First-principles data

With WC, we obtain for the (001) surface of MoCo2 (Cmcm) (8.2 Å film) a work function of 4.71 eV. Calculations on the (101) surface of V5Cr4Zn (P4/mmm) (11.4 Å film) with GGA-PBEsol yield a work function of 3.94 eV. With WC, we obtain for the (110) face of VRh8 (I4/mmm, No. 139) (d_slab = 11.3 Å) a work function of 4.76 eV. With GGA-PBEsol, we obtain for the (10-11) surface of Ni2Se3 (R-3c) (7.5 Å film) a work function of 5.23 eV. Calculations on the (11-20) face of beta-Nb2C (P-31m, No. 162) (d_slab = 5.4 Å) with HSE yield a work function of 3.22 eV. Calculations on the (001) face of TiPd2 (I4/mmm, No. 139) (d_slab = 12.9 Å) with BEEF-vdW yield a work function of 4.87 eV. Calculations on the (010) face of Ca2PtAu (Amm2, No. 38) (d_slab = 7.8 Å) with rev-vdW-DF2 yield a work function of 3.18 eV. With GGA-PBEsol, we obtain for the (100) face of Sc2CoAl4Ge2 (I4/mmm, No. 139) (d_slab = 6.0 Å) a work function of 4.35 eV. Calculations on the (10-10) face of Zr2Si (P-62m, No. 189) (d_slab = 19.0 Å) with r2SCAN+SOC yield a work function of 3.62 eV. Calculations on the (10-10) face of BaCu2Al (P6_3/mmc, No. 194) (d_slab = 3.7 Å) with r2SCAN+SOC yield a work function of 3.57 eV. With r²SCAN, we obtain for the (10-10) surface of SrAu2AgAl2 (P-3m1) (11.5 Å film) a work function of 4.27 eV. With GGA-PBEsol, we obtain for the (111) face of PdIn2 (Fm-3m, No. 225) (d_slab = 14.7 Å) a work function of 4.16 eV. Calculations on the (100) face of Ta4Ru (I4/m, No. 87) (d_slab = 10.8 Å) with HSE12s yield a work function of 3.80 eV. With BLYP, we obtain for the (101) face of PtAl4Ge (P4/mmm, No. 123) (d_slab = 13.8 Å) a work function of 3.37 eV. With r²SCAN, we obtain for the (110) surface of Mo3Cr4 (I4/mmm) (8.4 Å film) a work function of 4.70 eV. Calculations on the (001) face of YRe4Si2 (P4_2/mnm, No. 136) (d_slab = 10.3 Å) with HSE12s yield a work function of 4.61 eV. Calculations on a neutral As-on-Si antisite defect (As_Si) (site 2 of 3) in a sheet of SiAs (periodic cell with 36 atoms) with DFT-LDA yield a work function of 4.13 eV. With optB88-vdW, we obtain for the (110) face of Ti4TaAl5 (P2/m, No. 10) (d_slab = 10.3 Å) a work function of 4.00 eV. With HSE, we obtain for a film, in (0001) orientation, of Ru4Co (t_film ≈ 11 Å, surface ∥ parent {111}_cubic, outermost Ru → Ir) (remark: doubtful) a work function of 5.27 eV. Calculations on a S-on-Te substitution (S_Te) (next to 1 Ge and 2 Sb) in a sheet of GeSbTe3 (4.17% S doping) with r²SCAN (remark: doubtful) yield a work function of 5.07 eV. With HSE03, we obtain for the (11-20) face of Ti3WAl2C2 (P3m1, No. 156) (d_slab = 4.5 Å) a work function of 3.78 eV. Calculations on the (100) surface of Nb2CuSi2 (Immm) (7.3 Å film) with WC yield a work function of 4.05 eV. With GGA-PBEsol, we obtain for the (11-20) surface of Sc2GeN (P63/mmc) (8.0 Å film) a work function of 2.92 eV. Calculations on the (10-10) face of AuIn (P6_3/mmc, No. 194) (d_slab = 7.4 Å) with HISS+SOC yield a work function of 4.00 eV. With r²SCAN, we obtain for the (100) face of CaPtGe (Imm2, No. 44) (d_slab = 8.6 Å) a work function of 3.59 eV. Calculations on the (10-10) face of Sr3P2 (P-3m1, No. 164) (d_slab = 17.6 Å) with DFT-LDA yield a work function of 3.76 eV. With GGA-PBEsol, we obtain for the (10-10) face of WPt3 (P6_3/mmc, No. 194) (d_slab = 9.5 Å) a work function of 5.47 eV. Calculations on a film, in (010) orientation, of CuGeSiP3 (thickness t ≈ 8 Å (ordered-cell indices), Sb substitution at the outermost P sites) with r²SCAN yield a work function of 4.88 eV. Calculations on the (100) face of ScZrSi (P4/nmm, No. 129) (d_slab = 8.0 Å) with WC yield a work function of 2.73 eV. Calculations on the (11-20) face of BaSrCuGe (R3m, No. 160) (d_slab = 10.8 Å) with r2SCAN+rVV10 yield a work function of 2.73 eV. With GGA-PBEsol, we obtain for the (010) face of HfIn2 (Cmmm, No. 65) (d_slab = 6.7 Å) a work function of 4.10 eV. Calculations on a film, in (10-10) orientation, of Nb2IrAl3 (thickness t ≈ 9 Å (ordered-cell indices), Ga substitution at the outermost Al sites) with r²SCAN yield a work function of 3.94 eV.